First-principles data

crystal	space group	case	theory	remark	result
Hf2Co6B	Fm-3m	-	r2SCAN meta-GGA	-	magnetic moment per atom 0.3 μ_B/atom
MnFe2Rh9	P4/mmm	-	r2SCAN meta-GGA	not the ground state	unit-cell parameter a 3.784 angstrom; c 11.38 angstrom
Mg6Ga5N	R-3c	neutral Ga antisite on the Mg site, 24-atom cell	HSE06 hybrid DFT	-	mean density of states in a window of roughly ±0.4 eV centred on EF 0.249 states/eV per atom
TaMoSiC3	P3m1	N incorporated on the C sublattice (next to 3 Mo and 1 Ta), 1 in 12	HSE06 hybrid DFT	-	substitution energy E_sub -1.5 eV
Mg2Ir2Ga	P4/mbm	neutral Mg vacancy, 40-atom cell, from the pure elements	DFT (PBEsol)	doubtful	formation energy E_f 2.5 eV
Cs3CdBr5	I4/mcm	Zn incorporated on the Cd sublattice, 1 in 4	PBEsol+D3(BJ)	doubtful: it includes the strain energy of another functional's geometry	substitution energy E_sub -0.3 eV
MgSc2Se(11-20)	R-3m	3.6 Å film	vdW-DF2	doubtful: it includes the strain energy of another functional's geometry	γ_surf 0.8 J/m^2
cubic quadruple perovskite Mn7CdO12	-	neutral Mn vacancy (4-fold site), 40-atom cell, from the pure elements	DFT (PBEsol)	-	formation energy E_f 2.7 eV
TaAlN2	P3m1	-	DFT (PBEsol)	-	bulk modulus B0 214 GPa
α-tungsten trioxide	P4/ncc	Ir incorporated on the W sublattice, 1 in 8	DFT (PBEsol)	doubtful	substitution energy E_sub 7.3 eV
NbMo3	Fm-3m	-	HSE06 hybrid DFT	-	mean density of states in a window of roughly ±0.2 eV centred on EF 0.439 states/eV per atom; average band velocity magnitude at EF 8.179 10⁵ m/s
Ni3AuInBi(11-20)	P3m1	8.8 Å film	HSE06 hybrid DFT	doubtful: it includes the strain energy of another functional's geometry	γ_surf 0.9 J/m^2
LiCo6Ge6	P6/mmm	-	SOGGA	-	mean density of states in a window of roughly ±0.4 eV centred on EF 0.778 states/eV per atom
Al2GaPAs2	Imm2	(010) surface, 5.9 Å film	DFT-LDA	doubtful: it includes the strain energy of another functional's geometry	γ_surf 1.0 J/m^2
Al2SiSe	I-42d	-	r2SCAN meta-GGA	-	unit-cell parameter a 5.706 angstrom; c 11.52 angstrom
TiPd2Zn	I4/mmm	Zr substituting for Ti, 1 in 8	optPBE-vdW	doubtful: it includes the strain energy of another functional's geometry	substitution energy E_sub -0.2 eV
Ta2MoS5Se	Cm	sheet, 2 layers	r2SCAN+rVV10	-	mean density of states in a window of roughly ±0.2 eV centred on EF 0.584 states/eV per atom
HfV3Al2C2	P3m1	Mo incorporated on the vanadium sublattice (site 3 of 3), 1 in 12	PET-MAD-S 1.6 (machine-learned potential)	-	substitution energy E_sub 0.7 eV
Ti5V3Al2N6	P3m1	Mn incorporated on the vanadium sublattice (site 1 of 3), 16.7% Mn	r2SCAN meta-GGA	doubtful: the cells may be in different spin or electronic states, so their differences needn't come from the stated change	mean density of states in a window of roughly ±0.4 eV centred on EF 0.459 states/eV per atom
Sc4SeS3	Cmmm	neutral Se vacancy, 32-atom cell	r2SCAN+SOC	-	mean density of states in a window of roughly ±0.4 eV centred on EF 0.499 states/eV per atom
HfTi3CN2	P1	-	r2SCAN meta-GGA	-	D_calc 7.356 g/cm^3; mean nearest-neighbour distance 2.098 angstrom; unit-cell parameter a 5.880 angstrom; unit cell dimension b 5.939 angstrom; c 6.093 angstrom; average nearest-neighbor distance around Hf (CN = 4) 2.189 angstrom
ordered Mg0.8Zn0.2Y	P4/mmm	-	DFT (PBEsol)	-	mean density of states in a window of roughly ±0.2 eV centred on EF 1.218 states/eV per atom
Mg2Sc2Pd	I4/mmm	neutral Pd antisite on the Sc site, 25-atom cell	r2SCAN meta-GGA	doubtful: the average over energy may be far from the value at the Fermi level itself, and can even change the other way	mean density of states in a window of roughly ±0.4 eV centred on EF 0.609 states/eV per atom
In4GaAsSb4	I-4m2	(100) surface, 9.0 Å film	BEEF-vdW	-	IP 4.8 eV
Ti5TaSb2	P-4m2	neutral Ta-on-Sb antisite, 32-atom cell	mBEEF	-	mean density of states in a window of roughly ±0.4 eV centred on EF 1.229 states/eV per atom
Nb3Co3GeSi2	P-6	Ga incorporated on the Si sublattice (next to 3 Co and 6 Nb), 16.7% Ga	DFT (PBEsol)	-	unit-cell parameter a 6.181 angstrom; c 3.650 angstrom; average bond length at the dopant site (9 nearest neighbors) 2.550 angstrom; change in average atomic volume 0.700 %
MgLaCuGa2(100)	I-4m2	8.5 Å film	PET-OMAD-S (machine-learned potential)	-	γ_surf 0.9 J/m^2
MgPt6Sn	P4/mmm	neutral Pt vacancy (next to 4 Mg and 8 Pt), 32-atom cell	HISS	-	mean density of states in a window of roughly ±0.4 eV centred on EF 0.475 states/eV per atom
Mg2GaIn3O8	R3m	-	BEEF-vdW	-	reciprocal of the direction-averaged inverse hole effective mass 1.440 m₀; 50th-percentile optical transition energy 8.437 eV
SrMgLaIn	F-43m	neutral Mg antisite on the La site, 32-atom cell	r2SCAN-L	-	mean density of states in a window of roughly ±0.4 eV centred on EF 0.667 states/eV per atom
Bi2PoSe2	R3m	sheet, 2 layers	rVV10	-	calculated band gap 0.2 eV
Ba2ZnSi2O7	C2/c	Rb substituting for Ba, 12.5% Rb	DFT (PBEsol)	doubtful: the moment doesn't fit the electron count, so bands are partly filled on this k-mesh	net magnetic moment of the simulation cell (spin only) 0.795 μ_B; largest on-site spin moment 0.088 μ_B